r2SCAN gives an AgCuTl₂Cl₆(100) slab (space group I4/mmm) (6.9 Å film) an electron affinity of 6.22 eV.
PBEsol predicts that a wolframite-type InVO₄(001) slab (4.9 Å film) has an electron affinity of 5.45 eV.
r2SCAN predicts that a 2D slab of Sn₃GeSSe₇ (space group Cm) (2 layers) (remark: doubtful) has an electron affinity of 5.40 eV.
r2SCAN+D3(BJ) gives a 2D slab of TaOI₂ (space group C2/m) (2 layers) an electron affinity of 4.06 eV.
LAK predicts that a Li₂CaBr₄(110) slab (space group C2/m) (8.1 Å film) has an electron affinity of 2.42 eV.
PBEsol+D3 predicts that a sheet of BaSe2O5 (space group C2/c) (2 layers) has an electron affinity of 2.91 eV.
HSEsol predicts that a Na₂CrF₄(010) slab (space group P2₁/c) (18.7 Å film) has an electron affinity of 1.17 eV.
HSE06 gives the (001) surface of TiSnS4 (space group P21/c) (9.1 Å film) an electron affinity of 4.96 eV.
HISS gives an InBiTe₂(11-20) slab (space group R3m) (6.6 Å film) an electron affinity of 3.96 eV.
r2SCAN predicts that a LuYO₄(010) slab (space group Cm) (3.6 Å film) has an electron affinity of 1.68 eV.
r2SCAN+SOC gives the (010) surface of CuSnBiTe3 (space group P21/m) (8.5 Å film) an electron affinity of 4.14 eV.
r2SCAN gives an ordered Rb₀.₂Na₀.₈I(010) slab (space group C2/m) (4.6 Å film) an electron affinity of 1.64 eV.
r2SCAN+D3(BJ) gives a 2D slab of Sn₂PtS₆ (space group C2/m) (2 layers) an electron affinity of 4.88 eV.
r2SCAN+D4 predicts that the (001) surface of Sr2NF (space group Fd-3m) (13.2 Å film) has an electron affinity of 1.32 eV.
PBEsol gives a GaAl₂PSb₂(010) slab (space group Cm) (4.2 Å film) an electron affinity of 3.80 eV.
mBEEF gives an Ag₂HgSiSe₃Te(010) slab (space group Cm) (16.7 Å film) an electron affinity of 4.95 eV.